{"formula": "bare Si(100), with buckled dimers (p(2×2))", "case": "surface Si atom (bonded to 3 Si, and to N of the adsorbate; 0.3 Å below the adsorbate-free surface's top heavy atom) beside intact adsorbed SiH3(NMe2), coverage 0.85 per nm²", "xc": "HSE06 ΔSCF on r2SCAN+rVV10 geometries", "remark": "its lab check passed, but had no case like this; at best metastable, as a reacted form is lower", "Si 2p3/2 BE (vs. E_vac of the adsorbate-free surface, one-point calibration to experiment) [eV]": 105.04, "Si 2p3/2 core-level shift with respect to the substrate line [eV]": 0.74}